Relaxed structures from a DFT study of interstitial C near the interface of SiO2 on 4H-SiC(11-20)

They can include metastable forms and reference structures, such as a clean host or a free molecule. Learned potentials proposed many of the starting structures, and made any amorphous part.

A periodic cell (C81H4O57Si106, charge -2), relaxed in r2SCAN:
248
Lattice="10.6618 0 0 0 10.0772 0 0.455 0.5969 26.1351" pbc="T T T"
C 8.144 2.1 0.467
Si 2.851 0.136 0.595
C 2.866 2.062 0.557
C 4.597 7.061 0.634
Si 6.389 7.608 0.642
C 6.465 9.504 0.577
Si 8.169 0.194 0.655
Si 6.371 2.707 0.743
C 0.976 4.514 0.749
Si 4.614 5.171 0.703
C 10.091 7.204 0.692
C 1.132 9.495 0.711
Si 1.063 2.619 0.755
C 6.379 4.579 0.788
Si 9.961 5.335 0.758
Si 1.216 7.651 0.858
Si 5.496 0.133 2.138
Si 9.062 2.712 2.101
C 9.066 9.641 2.141
Si 0.174 0.15 2.186
C 0.162 2.036 2.229
C 5.504 2.021 2.224
Si 3.74 2.651 2.169
C 3.726 4.535 2.214
C 9.069 4.605 2.232
C 7.314 7.092 2.192
Si 3.762 7.696 2.234
Si 9.094 7.757 2.2
C 3.723 9.599 2.158
Si 1.951 5.145 2.271
Si 7.292 5.207 2.292
C 2.025 7.015 2.335
C 8.175 2.069 3.649
Si 2.852 0.148 3.725
Si 8.185 0.176 3.685
C 2.836 2.042 3.71
C 4.656 7.082 3.749
C 9.957 7.097 3.738
C 1.081 9.589 3.713
C 6.411 9.601 3.682
Si 1.051 2.658 3.776
Si 6.399 2.662 3.763
C 1.055 4.541 3.789
C 6.389 4.556 3.789
Si 4.619 5.183 3.771
Si 9.949 5.199 3.787
Si 1.077 7.702 3.798
Si 6.426 7.72 3.752
Si 9.049 2.682 5.244
C 3.766 9.595 5.248
C 9.053 9.608 5.176
Si 0.173 0.142 5.269
Si 5.53 0.148 5.27
C 0.168 2.04 5.289
C 5.502 2.043 5.285
Si 3.731 2.665 5.275
C 3.723 4.557 5.297
C 9.051 4.558 5.288
Si 1.943 5.181 5.324
Si 7.28 5.19 5.331
C 1.967 7.073 5.311
C 7.286 7.09 5.296
Si 3.741 7.709 5.293
Si 9.065 7.724 5.292
C 8.143 2.058 6.711
Si 8.172 0.158 6.798
C 2.847 2.046 6.804
Si 1.055 2.663 6.844
Si 6.4 2.671 6.839
C 1.054 4.543 6.848
C 9.966 7.009 6.789
C 4.604 7.09 6.838
Si 1.056 7.703 6.834
Si 6.391 7.721 6.847
C 1.153 9.586 6.755
C 6.386 9.596 6.831
Si 2.878 10.229 6.794
C 6.374 4.565 6.857
Si 9.92 5.127 6.865
Si 4.602 5.195 6.852
C 9.307 9.382 7.961
Si 9.074 7.641 8.316
Si 0.226 10.195 8.291
C 0.205 2.019 8.358
C 5.49 2.073 8.406
Si 3.699 2.673 8.369
C 9.019 4.508 8.399
C 3.691 4.568 8.385
Si 1.91 5.193 8.394
Si 7.275 5.179 8.405
C 1.918 7.096 8.393
C 7.255 7.1 8.395
Si 3.695 7.733 8.37
C 3.711 9.619 8.377
Si 5.518 10.253 8.405
Si 8.961 2.272 8.451
C 8.665 0.397 8.711
C 2.783 2.058 9.909
Si 0.992 2.675 9.917
C 1.013 4.567 9.939
Si 4.555 5.228 9.926
Si 9.883 5.179 9.91
C 4.562 7.112 9.911
C 9.899 7.094 9.938
Si 1 7.729 9.922
Si 6.351 7.738 9.931
C 0.984 9.615 9.931
Si 2.768 10.241 9.915
Si 6.277 2.754 9.998
C 6.315 4.624 9.951
C 6.234 9.61 10.032
Si 7.91 0.331 10.232
C 7.981 2.215 10.158
Si 3.662 7.724 11.434
C 5.372 2.081 11.538
C 10.726 2.099 11.513
Si 3.619 2.691 11.454
C 3.659 4.576 11.473
C 9.018 4.629 11.507
Si 1.89 5.215 11.476
Si 7.231 5.226 11.478
C 1.89 7.107 11.471
C 7.248 7.118 11.471
Si 9.014 7.752 11.471
C 3.6 9.609 11.498
Si 5.347 10.261 11.518
Si 10.713 10.277 11.46
Si 8.959 2.761 11.554
C 8.946 9.629 11.585
C 2.68 2.05 12.94
C 4.614 7.052 12.915
C 6.345 4.586 13.045
Si 4.564 5.174 13.007
Si 9.92 5.267 13.001
C 9.918 7.14 13.044
Si 1.03 7.766 13.014
Si 6.349 7.761 12.968
C 0.935 9.639 13.03
C 6.254 9.65 13.048
Si 2.695 10.246 13.012
C 8.042 2.066 13.096
Si 0.966 2.735 13.065
Si 6.287 2.7 13.073
C 1.043 4.635 13.067
Si 8.041 10.243 13.098
Si 3.819 7.697 14.404
Si 3.515 2.61 14.454
Si 8.934 2.754 14.51
C 9.004 4.635 14.526
Si 7.251 5.319 14.517
C 2.038 7.223 14.541
C 7.227 7.178 14.525
C 3.672 9.538 14.509
Si 10.653 10.23 14.541
C 5.301 2.056 14.603
C 10.679 2.053 14.613
C 3.686 4.516 14.604
Si 1.955 5.342 14.6
Si 8.987 7.725 14.565
C 8.939 9.576 14.578
Si 5.394 10.238 14.617
H 8.492 9.932 15.511
H 2.822 2.112 15.659
O 0.934 5.085 15.847
O 4.717 7.27 15.752
O 3.029 9.478 15.849
O 5.425 2.715 15.919
O 6.394 5.027 15.886
Si 9.988 5.34 15.947
O 9.663 6.947 15.904
O 0.539 9.485 15.899
O 6.135 9.48 15.888
O 0.338 2.454 16.02
Si 4.944 4.307 15.994
Si 6.251 7.832 15.979
Si 1.75 8.412 15.965
O 8.443 2.374 16.055
Si 9.705 2.836 16.983
O 9.615 4.453 17.275
O 4.316 4.641 17.443
O 6.903 7.492 17.441
O 1.639 7.596 17.354
O 9.746 2.08 18.381
Si 1.739 7.78 18.943
Si 7.159 8.139 18.908
Si 4.551 4.259 18.98
O 8.612 8.879 18.958
O 3.329 7.993 19.209
O 5.861 9.09 19.16
O 4.064 2.759 19.254
O 6.12 4.332 19.344
O 0.65 8.919 19.357
O 3.646 10.393 19.622
O 1.403 6.468 19.844
Si 4.402 9.011 19.848
Si 9.329 2.102 19.932
O 3.724 5.244 19.935
Si 9.843 9.196 19.989
O 7.771 2.447 20.128
O 7.197 7.099 20.14
Si 3.315 1.738 20.226
O 1.734 2.05 20.228
O 9.688 0.642 20.48
Si 6.886 3.696 20.622
O 10.16 3.183 20.79
Si 2.455 5.695 20.815
Si 0.999 2.979 21.329
O 7.762 4.865 21.291
O 1.704 4.424 21.45
O 9.737 8.359 21.356
O 4.603 8.636 21.405
Si 7.188 6.344 21.57
O 5.825 3.247 21.73
O 3.75 1.773 21.777
O 3.027 6.613 22.024
O 5.665 6.333 22.131
Si 4.43 7.354 22.378
Si 5.033 2.196 22.649
O 8.12 6.986 22.718
O 1.064 2.261 22.785
Si 9.012 8.331 22.796
O 5.943 0.914 22.944
O 8.021 9.568 23.075
Si 7.236 0.652 23.89
O 8.112 2.022 23.873
O 4.465 7.875 23.895
O 10.169 8.258 23.925
O 4.569 2.885 24.015
O 10.085 3.748 24.009
Si 0.902 3.112 24.156
O 2.269 4 24.313
O 7.637 4.553 24.396
Si 8.682 3.289 24.718
Si 3.679 3.649 25.114
O 6.516 10.453 25.337
O 7.493 7.399 25.436
Si 4.012 8.334 25.37
Si 10.341 8.963 25.372
O 3.921 9.973 25.446
O 9.18 10.099 25.446
O 4.362 5.08 25.505
Si 7.811 5.775 25.486
O 1.006 9.941 25.482
O 0.799 2.434 25.618
O 9.422 5.627 25.646
H 6.055 2.877 25.708
O 2.519 7.727 25.666
H 1.961 5.511 26.019

A periodic cell (C81H4O57Si106, charge -2), relaxed in r2SCAN:
248
Lattice="10.6618 0 0 0 10.0772 0 0.455 0.5969 26.1351" pbc="T T T"
C 8.065 2.136 0.478
Si 2.768 0.177 0.598
C 2.789 2.105 0.557
C 4.527 7.098 0.648
C 6.381 9.54 0.585
Si 8.078 0.231 0.676
Si 0.987 2.671 0.717
C 0.911 4.568 0.734
Si 4.544 5.209 0.713
C 10.02 7.251 0.707
Si 6.315 7.644 0.652
C 1.04 9.543 0.652
Si 6.292 2.744 0.752
C 6.31 4.616 0.797
Si 9.894 5.38 0.764
Si 1.148 7.703 0.86
Si 0.089 0.197 2.108
Si 5.391 0.171 2.142
Si 8.988 2.751 2.107
C 0.087 2.084 2.174
C 5.417 2.059 2.229
Si 3.655 2.687 2.182
C 3.656 4.573 2.22
C 9.002 4.644 2.241
C 7.242 7.129 2.202
Si 3.688 7.745 2.247
Si 9.018 7.8 2.216
C 3.625 9.646 2.174
C 8.968 9.687 2.175
Si 1.892 5.208 2.259
Si 7.222 5.244 2.3
C 1.957 7.07 2.337
C 0.972 9.616 3.602
Si 8.048 0.212 3.708
C 2.755 2.087 3.736
C 8.071 2.11 3.663
Si 0.977 2.759 3.707
C 6.293 9.629 3.686
Si 2.733 0.192 3.766
Si 6.309 2.7 3.763
C 1.008 4.622 3.768
C 6.32 4.594 3.798
Si 4.546 5.215 3.781
Si 9.891 5.239 3.79
C 4.58 7.112 3.762
C 9.888 7.135 3.752
Si 1.006 7.744 3.809
Si 6.343 7.751 3.758
Si 10.623 0.332 4.978
C 10.661 2.212 5.098
Si 8.958 2.763 5.231
C 8.934 9.631 5.207
Si 5.44 0.169 5.29
C 5.465 2.065 5.305
Si 3.673 2.684 5.322
C 3.677 4.579 5.316
C 8.98 4.629 5.309
Si 7.22 5.238 5.331
C 1.898 7.104 5.335
C 7.231 7.127 5.296
Si 3.671 7.733 5.319
Si 9.017 7.749 5.301
C 3.662 9.608 5.29
Si 1.883 5.183 5.353
C 0.892 0.382 6.401
Si 8.176 0.185 6.817
C 8.156 2.079 6.821
Si 0.992 2.266 6.779
Si 9.941 5.177 6.849
C 4.585 7.1 6.847
C 9.915 7.093 6.837
Si 6.359 7.739 6.846
C 6.378 9.625 6.831
C 2.898 2.061 6.885
Si 6.368 2.68 6.858
C 1.022 4.509 6.864
C 6.357 4.575 6.866
Si 4.576 5.2 6.863
Si 1.07 7.633 6.948
Si 2.819 10.233 6.883
C 1.258 9.371 7.319
C 5.516 2.052 8.421
Si 3.731 2.677 8.398
Si 9.066 2.666 8.392
C 3.726 4.554 8.416
C 9.045 4.559 8.397
Si 1.927 5.124 8.399
Si 7.271 5.196 8.395
C 7.269 7.093 8.382
Si 3.717 7.718 8.402
Si 9.055 7.72 8.378
C 3.796 9.601 8.444
C 9.05 9.603 8.379
Si 5.525 10.234 8.412
C 10.808 2.014 8.499
C 1.968 7.005 8.466
Si 0.186 10.191 8.52
C 2.829 2.038 9.937
C 8.161 2.048 9.948
Si 4.615 5.19 9.938
Si 9.952 5.185 9.922
C 4.633 7.08 9.93
C 9.953 7.085 9.931
Si 6.403 7.715 9.926
Si 2.841 10.215 9.95
Si 8.182 10.231 9.932
Si 1.046 2.662 9.98
Si 6.392 2.67 9.954
C 1.058 4.541 9.978
C 6.395 4.561 9.951
Si 1.075 7.702 9.963
C 6.418 9.602 9.957
C 1.062 9.588 10.089
C 5.485 2.046 11.51
Si 3.705 2.654 11.455
Si 9.049 2.668 11.477
C 3.734 4.538 11.486
C 9.072 4.559 11.475
Si 1.966 5.184 11.493
Si 7.296 5.189 11.473
C 1.971 7.074 11.506
C 7.321 7.085 11.464
Si 3.743 7.694 11.451
Si 9.093 7.718 11.468
C 3.73 9.581 11.505
C 9.057 9.603 11.493
Si 5.493 10.229 11.478
C 10.814 2.055 11.575
Si 10.835 10.234 11.564
C 4.69 7.014 12.932
C 2.776 2.01 12.953
C 8.122 2.026 13.02
C 6.417 4.55 13.041
Si 4.635 5.138 13.016
Si 9.99 5.21 12.982
C 9.995 7.093 13.028
Si 1.116 7.723 13.043
Si 6.424 7.72 12.967
C 6.351 9.61 13.025
Si 2.812 10.207 13.029
Si 8.13 10.205 13.012
Si 1.057 2.702 13.101
Si 6.37 2.666 13.057
C 1.12 4.599 13.083
C 1.048 9.595 13.105
Si 3.895 7.657 14.424
Si 3.607 2.571 14.465
Si 9.011 2.711 14.456
C 9.076 4.591 14.5
Si 7.325 5.279 14.509
C 7.303 7.139 14.521
Si 9.062 7.682 14.544
C 3.766 9.498 14.524
C 9.03 9.537 14.507
C 5.396 2.019 14.598
C 10.755 2.016 14.635
C 3.762 4.477 14.611
Si 2.026 5.302 14.622
C 2.113 7.182 14.573
Si 5.493 10.199 14.609
Si 10.74 10.196 14.576
H 8.524 9.903 15.408
H 2.917 2.072 15.672
O 4.796 7.237 15.768
O 5.508 2.681 15.916
O 0.996 5.03 15.861
O 6.476 4.991 15.883
Si 10.05 5.292 15.932
O 9.737 6.903 15.881
O 6.242 9.441 15.875
O 0.588 9.452 15.947
O 3.092 9.456 15.851
O 8.462 2.332 15.979
Si 5.024 4.274 15.995
Si 6.334 7.792 15.981
Si 1.813 8.387 15.985
O 0.355 2.409 16.055
Si 9.685 2.794 16.963
O 9.623 4.413 17.248
O 4.381 4.627 17.429
O 6.968 7.449 17.447
O 1.678 7.573 17.371
O 9.632 2.041 18.36
Si 7.174 8.105 18.918
Si 4.563 4.297 18.985
Si 1.726 7.792 18.958
O 8.603 8.883 18.979
O 5.863 9.034 19.144
O 3.295 8.062 19.246
O 3.964 2.851 19.296
O 6.131 4.301 19.357
O 0.625 8.919 19.357
O 3.767 10.458 19.609
O 1.399 6.473 19.85
Si 9.301 2.104 19.931
O 3.778 5.364 19.888
Si 4.419 9.03 19.861
Si 9.83 9.209 20.007
O 7.206 7.068 20.15
Si 3.296 1.751 20.237
O 1.697 1.96 20.226
O 7.752 2.428 20.208
O 9.693 0.658 20.493
O 10.171 3.219 20.707
Si 6.862 3.686 20.665
Si 2.484 5.708 20.788
Si 0.994 2.971 21.279
O 7.732 4.854 21.343
O 1.784 4.377 21.354
O 9.708 8.38 21.376
O 4.603 8.653 21.419
Si 7.164 6.34 21.595
O 5.76 3.264 21.741
O 3.689 1.788 21.799
O 3.014 6.615 22.024
O 5.641 6.35 22.153
Si 4.406 7.373 22.394
Si 4.972 2.217 22.668
O 8.086 7.005 22.735
O 0.997 2.309 22.758
Si 8.962 8.358 22.807
O 5.887 0.938 22.95
O 7.971 9.597 23.083
Si 7.18 0.679 23.898
O 8.052 2.053 23.883
O 4.409 7.902 23.907
O 10.103 8.278 23.943
O 4.507 2.916 24.026
O 10.012 3.791 23.997
Si 0.836 3.161 24.126
O 2.208 4.044 24.293
O 7.568 4.587 24.408
Si 8.618 3.325 24.725
Si 3.611 3.69 25.116
O 6.45 10.48 25.338
O 7.421 7.435 25.446
Si 3.946 8.369 25.381
Si 10.277 8.999 25.377
O 0.955 9.959 25.413
O 4.296 5.119 25.509
Si 7.741 5.811 25.497
O 3.858 10.009 25.457
O 9.121 10.137 25.481
O 0.738 2.472 25.579
H 5.979 2.913 25.717
O 9.353 5.665 25.654
O 2.454 7.762 25.674
H 1.885 5.575 26.002

A periodic cell (C81H4O57Si106, charge -2), relaxed in r2SCAN:
248
Lattice="10.6618 0 0 0 10.0772 0 0.455 0.5969 26.1351" pbc="T T T"
C 8.112 2.121 0.499
Si 2.808 0.161 0.625
C 2.827 2.086 0.574
C 6.424 9.528 0.598
Si 8.13 0.214 0.702
Si 4.575 5.196 0.716
C 4.558 7.087 0.651
C 10.057 7.226 0.73
Si 6.351 7.631 0.657
C 1.096 9.518 0.75
Si 1.026 2.64 0.77
Si 6.335 2.73 0.758
C 0.942 4.537 0.769
C 6.343 4.603 0.802
Si 9.93 5.357 0.783
Si 1.182 7.675 0.894
Si 5.441 0.158 2.145
Si 9.039 2.732 2.131
Si 0.147 0.169 2.237
C 5.461 2.047 2.233
C 0.136 2.055 2.244
Si 3.696 2.674 2.191
C 3.688 4.559 2.225
C 7.281 7.112 2.203
Si 9.059 7.778 2.237
C 3.668 9.632 2.189
C 9.034 9.663 2.199
C 9.038 4.625 2.256
Si 1.914 5.168 2.297
Si 7.261 5.231 2.301
Si 3.716 7.731 2.252
C 1.986 7.037 2.369
Si 8.124 0.199 3.725
C 8.134 2.091 3.674
C 6.379 9.62 3.66
Si 2.807 0.181 3.794
C 2.807 2.076 3.751
Si 1.002 2.681 3.81
Si 6.377 2.693 3.752
C 1.022 4.565 3.814
C 6.355 4.585 3.792
Si 4.588 5.229 3.764
Si 9.915 5.213 3.814
C 4.617 7.115 3.754
C 9.916 7.116 3.782
Si 1.039 7.725 3.845
Si 6.382 7.745 3.751
C 1.039 9.598 3.77
Si 5.542 0.167 5.237
C 3.819 9.601 5.242
C 8.952 9.629 5.246
Si 0.124 0.171 5.322
C 5.529 2.065 5.276
C 10.714 2.074 5.256
Si 3.771 2.75 5.264
Si 9.003 2.702 5.269
C 3.715 4.62 5.285
C 8.998 4.576 5.316
Si 7.241 5.217 5.331
C 7.237 7.109 5.297
Si 3.709 7.73 5.312
Si 9.015 7.742 5.321
Si 1.91 5.177 5.366
C 1.928 7.095 5.357
C 1.471 0.399 6.691
Si 8.132 0.164 6.832
Si 3.164 0.325 6.803
C 8.136 2.063 6.834
C 3.058 2.213 6.824
Si 1.109 2.281 6.842
C 4.59 7.102 6.842
Si 6.355 7.735 6.84
C 6.363 9.621 6.829
Si 6.372 2.68 6.85
C 1.033 4.505 6.873
C 6.354 4.572 6.862
Si 9.921 5.135 6.861
Si 4.585 5.214 6.851
C 9.844 7.014 6.859
Si 0.949 7.635 6.882
C 0.525 9.368 6.908
C 5.513 2.063 8.422
Si 3.759 2.743 8.39
Si 9.012 2.672 8.394
C 3.716 4.609 8.415
C 9.007 4.551 8.405
Si 1.91 5.168 8.379
Si 7.243 5.199 8.395
C 1.925 7.076 8.404
C 7.223 7.089 8.39
Si 3.692 7.726 8.366
Si 8.996 7.711 8.385
C 3.766 9.605 8.397
C 8.894 9.593 8.444
Si 5.512 10.242 8.406
Si 10.669 10.188 8.431
C 10.735 2.013 8.455
C 2.797 2.064 9.887
Si 1.001 2.667 9.927
C 1.026 4.557 9.946
Si 4.587 5.221 9.937
Si 9.916 5.192 9.914
C 4.584 7.104 9.916
C 9.915 7.091 9.925
Si 1.03 7.718 9.914
Si 6.355 7.726 9.922
C 1.012 9.605 9.933
Si 2.787 10.248 9.873
C 8.115 2.054 9.957
Si 6.361 2.686 9.958
C 6.359 4.575 9.952
C 6.335 9.609 9.971
Si 8.085 10.238 9.957
Si 3.66 2.673 11.428
Si 3.691 7.716 11.427
C 5.436 2.062 11.501
C 10.778 2.069 11.531
Si 9.01 2.68 11.467
C 3.692 4.557 11.471
C 9.036 4.57 11.469
Si 1.923 5.198 11.469
Si 7.261 5.202 11.467
C 1.921 7.092 11.467
C 7.279 7.098 11.456
Si 9.05 7.728 11.457
C 3.657 9.603 11.458
C 9.009 9.613 11.479
Si 5.42 10.246 11.469
Si 10.788 10.248 11.472
C 2.732 2.028 12.924
C 4.644 7.032 12.909
C 8.08 2.04 13.012
Si 6.325 2.681 13.045
C 6.375 4.565 13.033
Si 4.593 5.154 13.003
Si 9.949 5.223 12.972
C 9.95 7.104 13.017
Si 1.069 7.734 13.008
Si 6.379 7.734 12.955
C 0.994 9.61 13.026
C 6.299 9.624 13.007
Si 2.757 10.225 12.987
Si 8.082 10.219 12.998
Si 1.015 2.715 13.066
C 1.078 4.613 13.061
Si 3.562 2.587 14.441
Si 8.97 2.723 14.449
Si 3.854 7.674 14.401
C 9.033 4.604 14.492
Si 7.282 5.294 14.502
C 2.071 7.198 14.541
C 7.258 7.154 14.511
Si 9.018 7.696 14.532
C 3.717 9.515 14.489
C 8.982 9.551 14.487
Si 10.693 10.208 14.519
C 5.35 2.033 14.582
C 10.715 2.028 14.6
C 3.72 4.492 14.599
Si 1.986 5.317 14.6
Si 5.444 10.214 14.589
H 8.494 9.924 15.394
H 2.869 2.082 15.643
O 4.752 7.257 15.749
O 0.958 5.051 15.84
O 3.051 9.473 15.82
O 5.466 2.69 15.9
O 6.432 5.004 15.875
Si 10.011 5.308 15.919
O 9.694 6.918 15.87
O 0.553 9.46 15.883
O 6.19 9.46 15.858
O 8.443 2.338 15.98
O 0.334 2.419 16.017
Si 4.983 4.282 15.988
Si 6.291 7.812 15.972
Si 1.777 8.4 15.956
Si 9.677 2.803 16.949
O 9.602 4.422 17.235
O 4.354 4.62 17.432
O 6.937 7.476 17.436
O 1.655 7.598 17.351
O 9.665 2.062 18.355
Si 1.736 7.794 18.943
Si 7.172 8.115 18.915
Si 4.56 4.286 18.986
O 8.616 8.868 18.976
O 3.314 8.047 19.212
O 5.871 9.058 19.154
O 3.982 2.832 19.301
O 6.129 4.306 19.351
O 0.64 8.921 19.355
O 3.736 10.442 19.608
O 1.413 6.475 19.837
Si 9.316 2.109 19.924
O 3.776 5.344 19.899
Si 4.417 9.027 19.853
Si 9.842 9.204 20.006
O 7.202 7.075 20.145
O 7.766 2.442 20.181
Si 3.306 1.743 20.25
O 1.711 1.97 20.253
O 9.692 0.656 20.475
O 10.178 3.206 20.734
Si 6.872 3.692 20.656
Si 2.483 5.706 20.793
Si 1.001 2.971 21.31
O 7.741 4.863 21.331
O 1.773 4.388 21.375
O 9.742 8.387 21.385
O 4.596 8.649 21.411
Si 7.181 6.35 21.594
O 5.785 3.258 21.742
O 3.725 1.768 21.805
O 3.023 6.614 22.024
O 5.661 6.362 22.16
Si 4.415 7.373 22.395
Si 5.006 2.207 22.675
O 8.121 7.004 22.728
O 1.025 2.301 22.786
Si 9.003 8.355 22.821
O 5.929 0.934 22.962
O 8.007 9.589 23.095
Si 7.219 0.671 23.914
O 8.097 2.041 23.899
O 4.415 7.904 23.908
O 4.536 2.901 24.034
O 10.053 3.78 24.026
O 10.147 8.284 23.961
Si 0.87 3.144 24.165
O 2.241 4.027 24.317
O 7.609 4.573 24.417
Si 8.658 3.312 24.746
Si 3.645 3.671 25.131
O 7.454 7.422 25.448
Si 3.97 8.361 25.39
Si 10.309 8.984 25.413
O 6.489 10.472 25.354
O 4.331 5.102 25.514
Si 7.776 5.798 25.505
O 0.964 9.97 25.522
O 3.881 10 25.471
O 9.141 10.113 25.495
O 0.77 2.461 25.623
H 6.031 2.898 25.717
O 9.388 5.654 25.671
O 2.478 7.754 25.694
H 1.928 5.536 26.04

A periodic cell (C81H4O57Si106, charge +2), relaxed in HSE06:
248
Lattice="10.6618 0 0 0 10.0772 0 0.455 0.5969 26.1351" pbc="T T T"
C 8.114 2.124 0.519
Si 2.819 0.165 0.582
C 2.84 2.086 0.572
Si 6.353 7.63 0.647
C 6.431 9.529 0.587
Si 8.128 0.224 0.689
Si 1.04 2.653 0.734
Si 6.343 2.738 0.749
Si 4.585 5.198 0.705
C 4.563 7.085 0.653
C 10.064 7.234 0.733
C 1.094 9.521 0.686
C 0.947 4.547 0.769
C 6.348 4.606 0.812
Si 9.933 5.366 0.772
Si 1.188 7.679 0.871
Si 0.135 0.188 2.12
Si 5.467 0.161 2.124
Si 9.029 2.742 2.108
C 5.473 2.047 2.246
C 0.133 2.07 2.236
Si 3.713 2.681 2.154
C 3.695 4.563 2.232
C 7.281 7.118 2.215
Si 3.733 7.724 2.228
Si 9.055 7.782 2.21
C 3.693 9.628 2.166
C 9.03 9.671 2.212
C 9.037 4.631 2.262
Si 1.926 5.18 2.264
Si 7.259 5.235 2.292
C 1.995 7.049 2.37
Si 2.831 0.19 3.692
Si 8.128 0.207 3.717
C 2.805 2.077 3.727
C 8.142 2.097 3.705
Si 1.032 2.716 3.744
Si 6.39 7.736 3.747
C 1.05 9.616 3.659
C 6.381 9.62 3.695
Si 6.359 2.697 3.758
C 1.025 4.585 3.803
C 6.356 4.586 3.805
Si 4.588 5.214 3.759
Si 9.912 5.222 3.79
C 4.617 7.112 3.768
C 9.92 7.124 3.777
Si 1.033 7.721 3.8
Si 10.713 0.293 5.011
Si 5.527 0.178 5.243
C 3.755 9.617 5.233
C 0.121 2.116 5.287
C 5.479 2.069 5.303
Si 3.711 2.716 5.255
Si 8.991 2.718 5.272
C 3.699 4.594 5.308
C 9.011 4.588 5.319
Si 1.924 5.189 5.319
Si 7.236 5.219 5.327
C 7.256 7.118 5.307
Si 3.721 7.721 5.303
Si 9.027 7.729 5.297
C 9.034 9.635 5.29
C 1.918 7.112 5.357
C 1.275 9.936 6.377
Si 8.134 0.191 6.841
Si 3.078 0.285 6.774
C 2.831 2.115 6.826
C 8.134 2.076 6.833
C 4.588 7.106 6.843
Si 6.366 7.73 6.844
C 6.364 9.623 6.824
Si 1.018 2.676 6.862
Si 6.351 2.694 6.852
C 1.02 4.573 6.879
C 6.355 4.581 6.865
Si 4.584 5.209 6.856
Si 9.874 5.162 6.866
C 9.863 7.062 6.863
Si 1.002 7.404 6.929
C 0.769 9.266 7.312
C 10.781 2.046 8.42
C 5.467 2.062 8.395
Si 3.702 2.703 8.403
Si 8.991 2.689 8.401
C 3.703 4.575 8.399
C 9.011 4.568 8.407
Si 1.928 5.153 8.447
Si 7.231 5.204 8.41
C 7.233 7.099 8.39
Si 3.706 7.713 8.381
Si 8.996 7.706 8.42
C 3.674 9.616 8.363
C 8.945 9.607 8.419
Si 5.482 10.248 8.39
C 1.938 7.051 8.458
Si 10.633 0.21 8.681
C 2.784 2.062 9.906
C 8.11 2.061 9.939
C 6.353 4.576 9.945
Si 9.906 5.199 9.946
C 4.58 7.101 9.91
C 9.913 7.098 9.934
Si 6.354 7.719 9.937
C 6.316 9.61 9.937
Si 2.789 10.255 9.939
Si 1.012 2.686 9.99
Si 6.336 2.69 9.959
C 1.019 4.563 9.966
Si 4.582 5.207 9.951
Si 1.022 7.705 9.987
C 1.013 9.608 10.025
Si 8.069 10.249 9.975
C 5.436 2.065 11.49
C 10.763 2.075 11.533
Si 3.663 2.681 11.459
Si 8.991 2.691 11.491
C 3.69 4.562 11.472
C 9.026 4.577 11.469
Si 1.925 5.202 11.513
Si 7.248 5.205 11.487
C 1.922 7.095 11.49
C 7.27 7.102 11.453
Si 3.695 7.71 11.452
Si 9.038 7.729 11.489
C 3.662 9.601 11.463
C 8.992 9.619 11.478
Si 5.422 10.252 11.483
Si 10.766 10.259 11.566
C 2.724 2.033 12.922
C 4.64 7.035 12.91
C 8.074 2.046 13.009
C 6.37 4.569 13.028
Si 4.59 5.157 13.028
Si 9.942 5.229 12.994
C 9.945 7.112 13.017
Si 6.373 7.738 12.975
C 6.29 9.629 13
Si 2.754 10.233 13.014
Si 8.066 10.227 13.022
Si 1.008 2.724 13.096
Si 6.32 2.687 13.058
C 1.071 4.619 13.068
Si 1.064 7.737 13.051
C 0.99 9.615 13.059
Si 3.849 7.682 14.416
Si 3.561 2.595 14.453
Si 8.968 2.732 14.464
C 9.026 4.61 14.489
Si 7.277 5.301 14.513
C 7.251 7.16 14.51
C 3.703 9.524 14.5
C 8.974 9.556 14.491
C 5.347 2.041 14.578
C 10.714 2.038 14.616
C 3.715 4.496 14.598
Si 1.987 5.327 14.625
C 2.069 7.205 14.552
Si 9.008 7.699 14.55
Si 5.431 10.222 14.6
Si 10.683 10.218 14.561
H 8.476 9.926 15.395
H 2.855 2.077 15.64
O 4.751 7.266 15.74
O 0.949 5.055 15.837
O 3.038 9.485 15.797
O 6.192 9.465 15.837
O 5.456 2.689 15.87
O 6.42 5.003 15.863
Si 10.006 5.313 15.935
O 9.692 6.919 15.859
O 0.544 9.456 15.898
O 8.445 2.338 15.976
O 0.323 2.445 15.993
Si 4.978 4.279 16.009
Si 6.285 7.821 15.991
Si 1.775 8.406 15.99
Si 9.674 2.808 16.961
O 9.585 4.425 17.227
O 4.34 4.604 17.433
O 6.935 7.489 17.433
O 1.664 7.599 17.363
O 9.688 2.063 18.35
Si 7.154 8.127 18.924
Si 4.537 4.27 18.997
Si 1.717 7.789 18.968
O 8.594 8.877 18.97
O 5.838 9.047 19.143
O 3.293 8.025 19.237
O 4.015 2.791 19.277
O 0.614 8.915 19.345
O 6.101 4.336 19.364
O 3.691 10.42 19.627
Si 9.308 2.109 19.918
O 3.708 5.295 19.896
O 1.377 6.473 19.85
Si 4.394 9.018 19.861
Si 9.822 9.208 19.995
O 7.759 2.463 20.131
O 7.193 7.087 20.148
Si 3.3 1.741 20.241
O 1.715 2.014 20.246
O 9.671 0.656 20.466
Si 6.875 3.703 20.636
O 10.159 3.196 20.746
Si 2.443 5.702 20.803
Si 0.986 2.985 21.306
O 7.741 4.868 21.323
O 1.72 4.412 21.43
O 9.717 8.398 21.381
O 4.595 8.646 21.419
Si 7.172 6.348 21.582
O 3.724 1.788 21.797
O 5.822 3.245 21.75
O 3.015 6.608 22.023
O 5.655 6.351 22.157
Si 4.409 7.357 22.371
Si 5.009 2.211 22.652
O 8.097 7.002 22.738
O 1.019 2.3 22.788
Si 8.985 8.345 22.804
O 5.909 0.931 22.988
O 8.007 9.578 23.148
Si 7.201 0.667 23.907
O 8.094 2.022 23.943
O 4.419 7.871 23.906
O 4.548 2.902 24.032
O 10.131 8.261 23.959
O 10.056 3.781 24.063
Si 0.869 3.133 24.152
O 2.228 4.025 24.36
O 7.601 4.558 24.447
Si 8.658 3.307 24.734
Si 3.655 3.675 25.101
Si 3.975 8.345 25.359
Si 10.322 8.977 25.375
O 6.499 10.479 25.38
O 4.33 5.096 25.536
Si 7.782 5.798 25.496
O 7.461 7.418 25.471
O 1.006 9.931 25.483
O 3.894 9.982 25.468
O 9.191 10.123 25.533
O 0.774 2.45 25.63
H 6.02 2.888 25.73
O 9.387 5.655 25.686
O 2.496 7.733 25.715
H 1.923 5.543 26.031
